Simulation summary

IrInBa2O6 [Fm-3m, cubic], (110) surface plane, outermost layer 2 O, subsurface Ba2InIrO2
functional: r²SCAN
site-projected magnetic moment of the outermost Ir atoms: 0.89 Bohr magnetons

Ru2PtBa6O12Cl2 [P-3m1, trigonal], (01-11) surface plane, outermost layer O, subsurface Ba and BaO2Cl
functional: r²SCAN
site-projected magnetic moment of the outermost Ru atoms: 1.35 Bohr magnetons

NiBaS2 [P4/nmm, tetragonal], (110) surface plane, outermost layer a half layer of S, subsurface BaNiS
functional: r²SCAN
site-projected magnetic moment of the outermost Ni atoms: 1.26 Bohr magnetons

ilmenite-type cobalt titanate, (10-14) surface plane, outermost layer O, subsurface 2 O
functional: r2SCAN+U
site-projected magnetic moment of the outermost Co atoms: 2.53 Bohr magnetons